First-principles data

product complex of the gas-phase silylation Sc(Me-amd)Cp2 + SiH4 → Sc(SiH3)Cp2 + HMe-amd, singlet; HMe-amd: N,N'-dimethylacetamidine, Me-amd: N,N'-dimethylacetamidinate; ωB97X-D3(BJ); Sc-N distance (bond that the reaction breaks): 2.30 Å; Sc-N Mayer bond order (bond that the reaction breaks): 0.41; H-Si distance (bond that the reaction breaks): 2.37 Å; H-Si Mayer bond order (bond that the reaction breaks): 0.10; Sc-Si distance (bond that the reaction forms): 2.73 Å; Sc-Si Mayer bond order (bond that the reaction forms): 0.78